First-principles data

monoclinic Sn3GeSi12 [Cm, #8], neutral Sn_Si defect (site 5 of 12), 32 atoms/cell by DFT (r2SCAN) -> mean radial shift ⟨Δr⟩ of the defect's first neighbours (negative if inward) 0.168 Å, largest displacement of a host atom 0.187 Å
orthorhombic Hf4TiC2N3 [Immm, #71] by DFT-PBEsol -> bulk modulus 268 GPa
tetragonal HfAg4Zn5 [P4/mmm, #123], (110) face, 8.7-Å-thick slab by DFT-PBEsol (remark: doubtful) -> electronic density of states near the Fermi level (within about 0.2 eV) 0.466 states/eV per atom
CoRh2Se2S2 [Imma] by DFT (r2SCAN) -> average distance from Se to its 4 nearest neighbors 2.417 Å